the reaction BHOC(CH3)(CHC(CH3)(O))* → acac* + BH* on Ir(100), acac: acetylacetonate by RPBE//rev-vdW-DF2 (remark: not checked against measurements) => reaction energy at infinite separation of the adsorbed species -0.54 eV